According to hybrid DFT (HSE06), the nitrogen-on-oxygen substitutional defect in InGaZnO4 (amorphous, 270 K/ps cooling) (at an O site originally bonded to Ga at 1.84 Å, Zn at 1.98 Å, Zn at 2.15 Å, In at 2.20 Å) (remark: a learned potential made the glass; not checked against measurements, and a related check on crystals missed; a single hole may be bound too weakly; one site in one model) has a charge-state transition level (+/0) under the CBM of 1.27 eV, a charge-state transition level (0/-) under the CBM of 1.05 eV, a charge-state transition level (+/0) referenced to the VBM of 1.25 eV and a charge-state transition level (0/-) referenced to the VBM of 1.48 eV.